Relaxed structures from a DFT study of the O vacancy at the threading screw (c-type) dislocation in ZnO (P63mc)

They can include metastable forms and reference structures, such as a clean host or a free molecule. Learned potentials proposed many of the starting structures, and made any amorphous part.

The defect in the dipole's cell (O335Zn336, charge +1, net moment 1 μB), relaxed in r2SCAN:
671
Lattice="17.7143 -19.567 2.6031 20.9673 19.567 -2.603 0 0 10.4225" pbc="T T T"
O 27.639 12.132 -1.49
O 18.008 12.142 -1.362
O 24.429 12.14 -1.291
O 16.357 14.955 -1.3
O 21.211 12.139 -1.245
Zn 14.753 10.239 -1.055
O 19.569 14.974 -1.102
O 22.807 14.96 -1.076
Zn 16.395 7.48 -0.859
Zn 27.691 10.252 -0.917
Zn 26.073 7.453 -0.793
Zn 17.991 10.256 -0.78
Zn 16.344 13.03 -0.813
O 21.156 17.767 -0.783
Zn 19.607 7.446 -0.677
Zn 22.847 7.448 -0.656
Zn 21.22 10.25 -0.67
Zn 24.455 10.254 -0.718
Zn 26.078 13.048 -0.7
Zn 24.474 4.647 -0.571
Zn 17.994 4.651 -0.596
Zn 22.831 13.049 -0.578
Zn 19.589 13.057 -0.611
Zn 21.231 4.657 -0.503
Zn 17.924 15.835 -0.448
Zn 21.191 15.835 -0.359
O 35.607 1.86 -0.209
O 5.119 4.65 -0.105
Zn 1.86 0.896 0.126
Zn 5.101 0.888 0.107
O 8.3 4.769 0.085
Zn 14.602 -0.891 0.168
Zn 27.554 -0.848 0.2
Zn 8.305 0.844 0.191
Zn 37.294 0.889 0.2
O 9.765 2.118 0.171
O 32.333 1.856 0.292
O 34.061 4.662 0.265
Zn 34.059 0.821 0.424
O 9.994 7.458 0.413
Zn 16.35 -3.663 0.502
Zn 26.053 -3.675 0.506
Zn 6.723 3.662 0.504
O 11.648 4.641 0.597
O 11.601 10.266 0.565
O 30.943 -4.662 0.732
Zn 11.54 1.538 0.748
O 30.828 4.659 0.705
Zn 13.13 -3.584 0.848
Zn 30.56 -1.315 0.803
O 13.216 7.466 0.783
Zn 27.598 -6.595 0.935
Zn 9.827 3.916 0.922
Zn 8.282 6.575 0.852
O 29.242 7.456 0.909
O 14.808 10.286 0.927
Zn 29.129 -3.955 0.993
Zn 32.529 3.716 1.034
O 8.268 -4.607 1.089
O 29.198 1.868 1.097
O 13.448 1.988 1.072
O 14.839 4.694 1.127
O 16.428 7.474 1.12
O 27.626 10.248 1.063
Zn 11.563 -6.488 1.237
O 9.947 -1.709 1.197
O 27.616 4.655 1.155
Zn 11.541 6.519 1.212
O 26.02 7.451 1.186
O 18.012 10.298 1.198
O 16.381 13.142 1.163
Zn 30.852 -6.542 1.346
O 19.613 7.445 1.303
O 22.825 7.444 1.325
O 21.213 10.276 1.309
O 24.419 10.278 1.262
O 26.024 13.093 1.282
Zn 9.948 -9.311 1.38
O 5.077 -4.609 1.412
O 32.365 -1.82 1.439
O 18.001 4.61 1.385
O 24.442 4.613 1.411
Zn 30.918 6.525 1.352
Zn 13.139 9.334 1.387
O 19.598 13.114 1.367
O 22.807 13.094 1.4
Zn 9.965 -3.686 1.504
Zn 30.939 1.095 1.471
O 21.222 4.616 1.478
Zn 29.3 9.327 1.535
O 17.95 15.933 1.525
Zn 8.342 -6.504 1.612
O 6.688 -1.809 1.585
O 16.367 1.765 1.645
O 26.093 1.793 1.589
Zn 13.153 3.822 1.645
Zn 29.303 3.778 1.598
Zn 14.757 6.582 1.648
Zn 14.73 12.138 1.575
O 21.179 15.899 1.618
O 19.609 1.801 1.722
O 22.859 1.801 1.724
Zn 27.682 6.546 1.708
Zn 16.364 9.348 1.711
Zn 27.656 12.088 1.748
Zn 32.369 -3.766 1.811
O 3.458 -1.807 1.762
O 35.568 -1.773 1.825
Zn 26.053 9.321 1.799
Zn 17.975 6.516 1.894
Zn 24.451 6.517 1.934
Zn 19.587 9.326 1.894
Zn 22.825 9.323 1.925
Zn 24.437 12.128 1.941
Zn 17.953 12.152 1.861
Zn 16.266 14.976 1.891
Zn 6.744 -3.741 2.006
O 21.221 -0.985 2.043
Zn 16.343 3.718 1.98
Zn 26.087 3.728 2.013
Zn 21.213 6.522 1.995
Zn 21.193 12.127 1.984
O 17.939 -0.998 2.062
O 24.491 -0.989 2.065
O 1.854 0.973 2.109
O 5.119 0.98 2.096
Zn 19.542 14.933 2.13
Zn 3.484 -3.735 2.189
O 14.569 -1.054 2.204
O 27.721 -0.973 2.193
O 8.35 1.013 2.194
Zn 27.747 0.99 2.237
O 37.272 0.976 2.181
Zn 19.592 3.728 2.157
Zn 22.841 3.728 2.165
Zn 22.803 14.916 2.153
O 19.59 -3.756 2.341
Zn 8.244 -0.925 2.276
Zn 11.047 -0.637 2.26
Zn 14.647 0.952 2.268
O 22.851 -3.752 2.355
Zn 17.977 0.943 2.432
Zn 24.491 0.955 2.427
O 34.006 0.969 2.4
Zn 21.14 17.698 2.428
O 19.578 -14.92 2.455
O 21.215 -6.528 2.534
O 16.33 -3.757 2.482
O 26.113 -3.736 2.502
Zn 1.841 -0.958 2.52
Zn 5.098 -0.961 2.451
Zn 33.854 -1.014 2.547
Zn 21.23 0.946 2.455
O 6.748 3.754 2.494
O 16.316 -14.924 2.568
O 17.963 -12.134 2.638
O 21.209 -12.121 2.6
O 19.591 -9.327 2.63
O 17.972 -6.531 2.594
O 24.472 -6.527 2.633
Zn 37.236 -0.964 2.556
O 24.428 -12.078 2.717
O 22.827 -9.306 2.66
O 11.547 1.122 2.697
O 14.726 -12.113 2.831
O 16.356 -9.338 2.752
O 14.728 -6.571 2.806
O 13.079 -3.797 2.837
Zn 16.303 -1.809 2.832
Zn 19.582 -1.831 2.77
Zn 22.843 -1.827 2.781
Zn 3.49 1.822 2.823
O 8.35 6.569 2.828
O 26.083 -9.321 2.853
O 27.701 -6.521 2.914
O 29.326 -3.743 2.94
Zn 26.073 -1.804 2.905
Zn 6.712 1.823 2.917
O 9.951 3.849 2.874
Zn 17.974 -15.888 3.045
Zn 21.204 -15.891 3.006
O 13.107 -9.316 3.019
Zn 21.214 -4.623 3.034
Zn 35.688 1.794 3.019
O 32.46 3.731 3.011
O 9.997 9.323 3.011
O 11.486 -12.112 3.145
Zn 17.984 -4.621 3.099
Zn 24.449 -4.618 3.111
Zn 5.1 4.633 3.115
Zn 14.756 -15.91 3.243
Zn 19.599 -13.085 3.19
Zn 22.813 -13.084 3.229
Zn 19.604 -7.442 3.211
Zn 22.82 -7.424 3.236
O 11.489 -6.504 3.219
Zn 29.204 -1.808 3.152
Zn 9.818 1.918 3.221
O 11.603 6.494 3.195
Zn 16.375 -13.085 3.305
Zn 17.998 -10.273 3.299
Zn 21.209 -10.261 3.256
Zn 16.398 -7.455 3.34
O 30.925 -6.467 3.331
Zn 14.779 -4.669 3.303
O 30.854 6.485 3.335
Zn 24.409 -10.228 3.376
O 9.884 -9.308 3.36
Zn 26.027 -7.443 3.428
Zn 27.616 -4.63 3.426
Zn 13.194 -1.933 3.396
O 30.849 0.882 3.377
Zn 8.255 4.682 3.389
O 13.209 9.294 3.366
Zn 14.776 -10.248 3.491
O 9.756 -3.836 3.475
Zn 32.558 1.821 3.483
Zn 34.151 4.648 3.459
O 29.246 9.3 3.517
Zn 13.165 -13.05 3.569
Zn 27.645 -10.243 3.637
Zn 13.168 -7.441 3.64
O 8.243 -6.546 3.593
O 13.149 3.586 3.614
O 29.233 3.672 3.582
O 14.794 6.458 3.622
Zn 9.928 7.449 3.63
O 14.818 12.113 3.551
O 27.638 6.485 3.688
O 16.411 9.288 3.688
O 27.624 12.105 3.728
Zn 11.557 -10.248 3.799
Zn 29.247 -7.432 3.756
Zn 11.54 -4.614 3.808
O 32.447 -3.516 3.79
O 26.028 9.299 3.778
Zn 11.543 10.262 3.798
O 18.014 12.121 3.838
Zn 11.48 4.637 3.85
Zn 30.932 4.616 3.935
O 18.008 6.462 3.873
O 24.435 6.464 3.914
O 19.618 9.293 3.872
O 22.828 9.3 3.904
O 24.431 12.136 3.921
O 16.411 14.957 3.868
Zn 9.947 -7.446 4.008
Zn 30.808 -4.626 3.969
O 6.66 -3.65 3.997
O 11.339 -1.387 3.963
O 16.385 3.642 3.958
O 26.053 3.627 3.996
O 21.224 6.476 3.973
Zn 13.126 7.436 4.029
O 21.217 12.127 3.964
O 19.609 3.669 4.134
O 22.835 3.663 4.142
Zn 29.307 7.436 4.132
O 19.596 14.952 4.112
O 22.823 14.954 4.134
O 3.438 -3.673 4.169
O 27.684 0.781 4.239
Zn 29.344 1.812 4.23
Zn 14.75 10.239 4.158
Zn 9.544 -2.14 4.347
O 8.157 -0.797 4.257
O 14.636 0.835 4.269
Zn 12.804 1.724 4.325
Zn 14.7 4.606 4.319
Zn 16.356 7.428 4.347
Zn 27.684 10.226 4.303
Zn 8.262 -4.758 4.37
O 5.027 -0.883 4.432
O 17.964 0.885 4.409
O 21.23 0.888 4.435
O 24.484 0.871 4.407
Zn 27.696 4.645 4.376
Zn 26.068 7.441 4.42
Zn 17.979 10.236 4.422
Zn 16.359 13.043 4.365
O 21.194 17.759 4.413
O 1.799 -0.895 4.5
O 33.809 -0.879 4.535
O 37.202 -0.893 4.537
Zn 19.593 7.433 4.53
Zn 21.214 10.239 4.539
Zn 24.451 10.251 4.493
Zn 26.076 13.052 4.512
Zn 5.083 -4.65 4.637
Zn 17.954 4.631 4.616
Zn 24.473 4.632 4.64
Zn 22.84 7.439 4.555
Zn 19.59 13.037 4.597
Zn 22.832 13.044 4.632
Zn 21.219 4.644 4.706
O 16.369 -1.877 4.821
O 19.629 -1.875 4.753
O 22.918 -1.873 4.764
Zn 32.027 -1.837 4.821
Zn 16.267 1.849 4.776
Zn 26.144 1.839 4.846
O 3.49 1.866 4.806
Zn 17.958 15.819 4.753
Zn 21.21 15.83 4.844
Zn 6.653 -1.872 4.904
O 26.269 -1.86 4.888
O 6.793 1.858 4.902
Zn 19.588 1.864 4.939
Zn 22.862 1.859 4.946
O 17.959 -15.823 5.026
O 21.211 -15.821 4.987
O 21.249 -4.644 5.016
Zn 3.434 -1.878 4.995
Zn 35.522 -1.85 4.962
O 29.811 -1.818 5.028
O 35.605 1.849 5.012
O 17.982 -4.648 5.08
O 24.536 -4.636 5.098
O 5.141 4.638 5.098
O 14.716 -15.84 5.222
O 19.597 -13.04 5.17
O 22.838 -13.027 5.211
O 21.225 -10.233 5.236
O 19.608 -7.441 5.191
O 22.864 -7.423 5.216
O 10.119 1.879 5.151
O 16.346 -13.043 5.286
O 17.987 -10.258 5.278
O 16.384 -7.484 5.318
O 14.794 -4.768 5.284
Zn 18.003 -0.896 5.281
Zn 21.263 -0.907 5.267
Zn 24.554 -0.902 5.285
Zn 27.96 -0.896 5.341
Zn 1.863 0.897 5.337
Zn 5.129 0.889 5.323
O 24.465 -10.214 5.353
O 26.121 -7.426 5.404
O 27.828 -4.603 5.397
O 13.327 -2.118 5.37
Zn 14.794 -0.851 5.386
Zn 8.472 0.884 5.398
Zn 37.289 0.882 5.414
O 8.4 4.648 5.358
O 34.116 4.737 5.441
Zn 17.957 -17.745 5.467
O 13.113 -13.029 5.545
O 14.73 -10.238 5.471
O 32.489 2.047 5.466
O 13.1 -7.454 5.624
Zn 19.62 -3.678 5.572
Zn 22.869 -3.681 5.578
Zn 34.041 0.821 5.6
O 10.005 7.44 5.61
Zn 19.597 -14.941 5.686
O 29.354 -7.446 5.733
Zn 16.377 -3.664 5.693
Zn 26.116 -3.659 5.739
Zn 6.737 3.659 5.733
Zn 16.376 -14.943 5.8
Zn 21.208 -12.114 5.831
O 11.494 -10.261 5.781
Zn 18.003 -6.479 5.819
Zn 21.224 -6.475 5.767
O 11.443 -4.638 5.806
O 11.633 4.636 5.823
O 11.601 10.242 5.777
Zn 17.997 -12.134 5.872
Zn 19.606 -9.297 5.861
Zn 22.818 -9.278 5.895
Zn 24.458 -6.467 5.867
O 30.818 4.641 5.935
Zn 24.404 -12.089 5.961
Zn 16.404 -9.33 5.986
O 9.874 -7.459 5.992
O 31.022 -4.631 5.951
Zn 11.55 -1.537 5.954
Zn 8.331 6.49 6.046
O 13.204 7.437 6.006
Zn 14.785 -12.114 6.056
Zn 26.049 -9.289 6.079
Zn 14.815 -6.571 6.057
Zn 27.688 -6.461 6.118
Zn 13.266 -3.915 6.122
Zn 29.367 -3.55 6.098
Zn 9.954 3.583 6.067
O 29.236 7.47 6.114
O 14.809 10.252 6.137
Zn 13.165 -9.319 6.248
O 8.248 -4.69 6.346
O 9.639 -1.987 6.289
O 29.064 1.936 6.255
Zn 32.616 3.883 6.278
O 14.816 4.608 6.292
O 16.412 7.436 6.324
O 27.643 10.288 6.282
O 16.44 13.027 6.346
Zn 11.561 -12.129 6.378
Zn 11.551 -6.516 6.421
O 13.141 1.709 6.396
Zn 30.912 1.675 6.357
O 27.577 4.693 6.358
Zn 11.524 6.488 6.449
O 26.016 7.476 6.398
O 18.025 10.243 6.401
O 19.619 7.43 6.51
O 22.83 7.442 6.535
O 21.224 10.265 6.519
O 24.427 10.287 6.472
O 26.045 13.109 6.492
Zn 9.95 -9.329 6.589
Zn 30.86 -6.494 6.58
O 5.081 -4.605 6.618
O 18 4.611 6.6
O 24.443 4.61 6.622
Zn 30.908 6.536 6.551
Zn 13.139 9.308 6.596
O 19.62 13.086 6.578
O 22.826 13.093 6.611
Zn 13.121 3.686 6.709
O 21.227 4.613 6.687
Zn 29.306 9.34 6.747
O 18.01 15.906 6.741
O 32.474 -1.729 6.772
O 16.394 1.806 6.774
O 26.11 1.763 6.836
Zn 29.233 3.831 6.843
Zn 14.744 6.503 6.821
Zn 14.747 12.107 6.768
O 21.22 15.894 6.825
Zn 8.331 -6.58 6.86
Zn 9.939 -3.82 6.859
O 6.719 -1.767 6.878
O 19.618 1.803 6.923
O 22.865 1.797 6.93
Zn 27.674 6.575 6.924
Zn 16.364 9.311 6.911
Zn 32.456 -3.734 6.989
O 3.474 -1.803 6.978
O 35.685 -1.803 6.956
Zn 26.068 9.347 7.01
Zn 17.975 6.516 7.102
Zn 24.458 6.516 7.141
Zn 19.607 9.303 7.106
Zn 22.842 9.32 7.134
Zn 18.002 12.078 7.08
Zn 16.427 14.795 7.147
Zn 6.746 -3.72 7.207
Zn 16.341 3.736 7.2
Zn 26.082 3.71 7.219
Zn 21.221 6.516 7.204
Zn 21.223 12.114 7.196
Zn 24.463 12.137 7.151
O 27.94 -1.106 7.344
O 17.98 -0.989 7.27
O 21.255 -0.987 7.25
O 24.544 -1.003 7.267
O 1.863 0.977 7.321
O 5.145 0.992 7.308
Zn 19.607 14.9 7.338
Zn 3.493 -3.732 7.405
O 14.748 -1.016 7.387
Zn 27.76 0.896 7.438
O 8.512 1.048 7.434
O 37.27 0.975 7.401
Zn 19.596 3.728 7.359
Zn 22.843 3.722 7.372
Zn 22.845 14.914 7.364
O 17.923 -17.702 7.451
Zn 8.446 -0.959 7.496
Zn 12.032 0.646 7.46
Zn 14.839 0.922 7.47
O 19.612 -3.753 7.553
O 22.872 -3.761 7.558
Zn 24.485 0.939 7.636
Zn 17.987 0.953 7.626
O 33.986 0.997 7.609
O 19.588 -14.924 7.667
O 21.226 -6.535 7.745
O 16.351 -3.756 7.684
O 26.129 -3.77 7.715
Zn 1.863 -0.954 7.732
Zn 5.113 -0.948 7.676
Zn 31.402 -0.548 7.724
Zn 21.234 0.945 7.661
O 6.758 3.751 7.712
Zn 21.228 17.684 7.658
O 16.33 -14.922 7.782
O 21.222 -12.131 7.811
O 19.599 -9.331 7.841
O 17.983 -6.534 7.801
O 24.474 -6.536 7.844
Zn 34.169 -0.956 7.754
Zn 37.308 -0.966 7.766
O 17.973 -12.134 7.851
O 24.463 -12.128 7.936
O 22.84 -9.325 7.873
O 11.549 -1.118 7.896
O 14.749 -12.085 8.035
O 16.368 -9.33 7.964
O 14.749 -6.562 8.034
Zn 19.618 -1.827 7.983
Zn 22.88 -1.834 7.979
Zn 26.157 -1.825 8.038
Zn 3.507 1.827 8.028
O 8.36 6.566 8.022
O 26.083 -9.345 8.055
O 27.707 -6.579 8.091
O 13.143 -3.848 8.075
O 29.364 -3.816 8.085
Zn 16.389 -1.824 8.104
Zn 6.784 1.804 8.068
O 10.007 3.794 8.055
Zn 21.218 -15.892 8.215
O 13.108 -9.309 8.228
Zn 21.234 -4.627 8.245
O 30.848 1.181 8.228
Zn 35.696 1.82 8.229
O 32.487 3.793 8.247
O 9.983 9.306 8.223
Zn 17.982 -15.89 8.256
Zn 18.007 -4.626 8.3
Zn 24.461 -4.627 8.337
Zn 5.109 4.618 8.336
Zn 14.762 -15.905 8.434
Zn 19.607 -13.088 8.403
Zn 22.824 -13.096 8.443
O 11.486 -12.104 8.361
Zn 19.613 -7.445 8.422
Zn 22.828 -7.44 8.446
O 11.489 -6.488 8.405
Zn 13.277 -1.916 8.413
O 11.6 6.501 8.43
Zn 16.382 -13.081 8.515
Zn 18.006 -10.274 8.513
Zn 21.216 -10.268 8.468
Zn 8.31 4.666 8.526
O 30.848 6.506 8.531
Zn 24.423 -10.267 8.579
O 9.886 -9.285 8.571
Zn 16.418 -7.456 8.565
Zn 26.032 -7.464 8.622
O 30.925 -6.508 8.56
Zn 14.844 -4.673 8.588
Zn 27.657 -4.684 8.571
Zn 29.2 -1.975 8.646
Zn 9.889 1.93 8.616
O 13.21 9.304 8.577
Zn 14.785 -10.229 8.705
Zn 32.612 1.919 8.75
O 13.325 3.833 8.68
Zn 34.191 4.684 8.714
O 29.247 9.311 8.726
Zn 13.193 -12.996 8.785
Zn 27.643 -10.266 8.843
Zn 13.169 -7.432 8.841
O 8.296 -6.453 8.836
O 9.943 -3.581 8.829
O 29.236 3.664 8.816
O 14.843 6.545 8.803
O 14.823 12.112 8.751
O 32.629 -3.815 8.943
O 27.645 6.491 8.902
Zn 9.921 7.435 8.852
O 16.428 9.324 8.892
Zn 11.555 -10.236 9.012
Zn 29.244 -7.456 8.972
Zn 11.545 4.613 9.021
O 26.035 9.312 8.989
Zn 11.532 10.233 9.007
Zn 11.615 -4.63 9.059
Zn 30.925 4.65 9.148
O 18.023 6.478 9.085
O 24.44 6.476 9.122
O 19.622 9.305 9.087
O 22.83 9.308 9.115
Zn 9.966 -7.428 9.24
Zn 30.847 -4.642 9.163
O 6.704 -3.643 9.186
O 11.741 1.379 9.172
O 16.417 3.646 9.19
O 26.054 3.648 9.2
O 21.232 6.484 9.183
Zn 13.14 7.443 9.222
O 30.999 -1.4 9.325
O 19.63 3.673 9.34
O 3.478 -3.673 9.384
O 27.687 0.776 9.435
O 22.841 3.673 9.351
Zn 29.309 7.452 9.352
Zn 8.394 -4.601 9.537
Zn 10.307 -1.722 9.547
O 8.462 -0.841 9.497
O 14.914 0.792 9.452
Zn 29.368 1.826 9.526
Zn 13.534 2.137 9.549
Zn 6.734 -7.422 9.558
O 18.039 0.875 9.606
O 21.245 0.886 9.641
O 24.467 0.878 9.615
Zn 27.697 4.657 9.6
Zn 14.821 4.756 9.573
O 1.866 -0.898 9.714
O 5.129 -0.892 9.654
O 34.148 -0.861 9.73
O 37.313 -0.893 9.748
Zn 5.138 -4.633 9.85
Zn 32.727 -2.154 9.905
Zn 6.832 -1.852 10.009
O 19.572 -1.878 9.966
O 22.825 -1.888 9.961
O 26.037 -1.9 10.021
O 3.477 1.871 10.01
Zn 26.123 1.861 10.022
O 16.278 -1.864 10.089
O 6.728 1.873 10.058
Zn 16.422 1.867 10.093
O 17.96 -15.821 10.236
O 21.214 -15.817 10.195
O 21.209 -4.653 10.226
Zn 3.515 -1.874 10.2
Zn 19.628 1.877 10.161
Zn 22.859 1.876 10.163
O 24.464 -4.661 10.317
O 17.942 -4.645 10.284
O 12.949 -1.884 10.344
Zn 35.733 -1.913 10.276
O 14.711 -15.823 10.42
O 19.588 -13.037 10.381
O 22.828 -13.044 10.422
O 21.207 -10.241 10.447
O 19.581 -7.441 10.402
O 22.83 -7.44 10.425
O 16.342 -13.037 10.496
O 17.967 -10.244 10.492
O 16.34 -7.441 10.542
O 27.627 -4.804 10.55
Zn 17.946 -0.896 10.499
Zn 21.2 -0.904 10.481
Zn 24.42 -0.893 10.498
O 24.436 -10.246 10.556
O 26.048 -7.504 10.601
O 14.682 -4.65 10.559
O 28.957 -2.192 10.601
Zn 17.965 -17.741 10.676
O 14.725 -10.226 10.684
O 13.119 -13.012 10.763
O 13.082 -7.442 10.821
Zn 19.586 -3.681 10.782
Zn 22.822 -3.685 10.795
Zn 19.6 -14.939 10.897
Zn 16.38 -14.937 11.008
Zn 21.205 -12.121 11.043
O 11.491 -10.246 10.991
O 29.318 -7.472 10.957
Zn 17.983 -6.472 11.038
Zn 21.202 -6.481 10.977
O 11.449 -4.637 11.033
Zn 17.992 -12.123 11.082
Zn 19.596 -9.297 11.073
Zn 22.806 -9.293 11.103
Zn 24.426 -6.489 11.071
Zn 24.404 -12.119 11.161
Zn 16.388 -9.296 11.198
O 9.883 -7.439 11.217
Zn 14.793 -12.095 11.276
Zn 26.016 -9.347 11.294
Zn 14.758 -6.489 11.253
Zn 13.161 -9.299 11.46
Zn 11.557 -12.114 11.587
O 17.928 -17.696 12.658
